| Compound | System | Theory | Remark | Result |
|---|---|---|---|---|
| amorphous oxide with a metal composition of In:Ga:Zn = 5:1:6 | In atom (bonded to 4 O and 1 H; to 5 O without the defect; 2.15 Å from the defect) at an O vacancy holding one H (charge +1; as H on metal; the missing O was bonded to 2 In and 2 Zn; nearest metals Zn at 1.9 Å, In at 2.0 Å, In at 2.2 Å, Zn at 2.4 Å and Zn at 3.0 Å) | LAK on r2SCAN geometries | such values missed their lab check, which had only other elements; a learned potential made the glass | ¹¹⁵In NMR quadrupolar coupling parameter C_Q 316 MHz |
| amorphous InGaZnO$_{4}$ with a low mass density of 5.53 g cm⁻³ | In atom (bonded to 6 O at 2.08 to 2.50 Å), quenched, defect-free, sample ID 6 | r2SCAN with semicore states | such values missed their lab check, which had only other elements; a learned potential made the glass | ¹¹⁵In NMR quadrupolar coupling parameter C_Q 150 MHz |
| amorphous oxide with a metal composition of In:Ga:Zn = 2:1:3 | In atom (bonded to 5 O at 2.06 to 2.27 Å), quenched, defect-free, sample ID 1 | LAK on r2SCAN geometries | such values missed their lab check, which had only other elements; a learned potential made the glass | ¹¹⁵In NMR quadrupolar coupling parameter C_Q -231 MHz |
| amorphous oxide with a metal composition of In:Ga:Zn = 3:1:2 | In atom (bonded to 6 O; to 5 O without the defect; 3.66 Å from the defect) at interstitial H (charge +1; as a hydroxyl; nearest metals In at 2.6 Å, In at 2.6 Å, In at 2.7 Å, In at 3.1 Å and In at 3.3 Å) | LAK on r2SCAN geometries | such values missed their lab check, which had only other elements; a learned potential made the glass | ¹¹⁵In NMR quadrupolar coupling parameter C_Q 320 MHz |
| amorphous In2O3 | In atom (bonded to 4 O; to 6 O without the defect; 3.09 Å from the defect) at an O vacancy holding two H (charge 0; as two H on metals; the missing O was bonded to 4 In; nearest metals In at 1.8 Å, In at 2.4 Å, In at 2.5 Å, In at 3.1 Å and In at 3.7 Å) | HSE06 on r2SCAN geometries | such values missed their lab check, which had only other elements; a learned potential made the glass | ¹¹⁵In NMR quadrupolar coupling parameter C_Q 238 MHz |
| amorphous oxide with a metal composition of In:Ga:Zn = 4:1:1 | In atom (bonded to 5 O and 1 H; to 6 O without the defect; 2.14 Å from the defect) at an O vacancy holding two H (charge +2; as one H on metal and a hydroxyl; the missing O was bonded to 3 In and 1 Ga; nearest metals In at 2.2 Å, In at 2.2 Å, In at 2.3 Å, Ga at 2.4 Å and In at 3.1 Å) | LAK on r2SCAN geometries | such values missed their lab check, which had only other elements; a learned potential made the glass | ¹¹⁵In NMR quadrupolar coupling parameter C_Q 200 MHz |
| amorphous oxide with a metal composition of In:Ga:Zn = 1:4:1 | In atom (bonded to 5 O; to 6 O without the defect; 3.35 Å from the defect) at interstitial H (charge +1; as a hydroxyl; nearest metals Ga at 2.5 Å, Zn at 2.5 Å, In at 3.0 Å, Ga at 3.4 Å and In at 3.4 Å) | r²SCAN | such values missed their lab check, which had only other elements; a learned potential made the glass | ¹¹⁵In NMR quadrupolar coupling parameter C_Q 341 MHz; EFG tensor asymmetry 0.62 |
| amorphous In-Zn-O with In:Zn = 1:3 | In atom (bonded to 5 O; to 6 O without the defect; 2.62 Å from the defect) at an O vacancy holding two H (charge +2; as one H on metal and a hydroxyl; the missing O was bonded to 2 In and 2 Zn; nearest metals Zn at 1.8 Å, Zn at 2.3 Å, In at 2.5 Å, In at 2.6 Å and Zn at 2.8 Å) | HSE06 on r2SCAN geometries | such values missed their lab check, which had only other elements; a learned potential made the glass | ¹¹⁵In NMR quadrupolar coupling parameter C_Q 369 MHz |